{"formula": "TaGeTe4", "sg": "Cmc21, #36", "case": "ultrathin sheet, 2 layers", "xc": "MS-PBEl", "D(E) averaged from about 0.2 eV below to about 0.2 eV above EF [states/eV per atom]": 0.440}
{"formula": "2H-NbTe2", "case": "ultrathin sheet, 1 layer", "xc": "rev-vdW-DF2", "D(E) averaged from about 0.2 eV below to about 0.2 eV above EF [states/eV per atom]": 1.044}
{"formula": "Y2PdGe2(100)", "sg": "P4/mbm, #127", "case": "10.1 Å film", "xc": "optB88-vdW", "D(E) averaged from about 0.2 eV below to about 0.2 eV above EF [states/eV per atom]": 0.595}
{"formula": "MgLaPd2Al(100)", "sg": "P4/nmm, #129", "case": "12.8 Å film", "xc": "r2SCAN", "D(E) averaged from about 0.2 eV below to about 0.2 eV above EF [states/eV per atom]": 0.625}
{"formula": "YbFe2Ge2", "sg": "I4/mmm, #139", "xc": "PBEsol+SOC", "remark": "4f moments left out", "D(E) averaged from about 0.2 eV below to about 0.2 eV above EF [states/eV per atom]": 0.861, "maximum local spin moment [μB]": 1.209, "magnitude of the largest atomic orbital magnetic moment [μB]": 0.033}
{"formula": "Mg2Hf2Pt3", "sg": "R-3m", "xc": "rev-vdW-DF2", "D(E) averaged from about 0.2 eV below to about 0.2 eV above EF [states/eV per atom]": 0.433}
{"formula": "Fe2Zr3Si4(010)", "sg": "C2/m, #12", "case": "7.8 Å film", "xc": "LDA", "D(E) averaged from about 0.2 eV below to about 0.2 eV above EF [states/eV per atom]": 0.749, "spin polarization P close to the Fermi level [%]": -17.13, "maximum local spin moment [μB]": 2.236}
{"formula": "La2PtGa(100)", "sg": "P21/m, #11", "case": "11.4 Å film", "xc": "PBEsol", "D(E) averaged from about 0.2 eV below to about 0.2 eV above EF [states/eV per atom]": 1.061}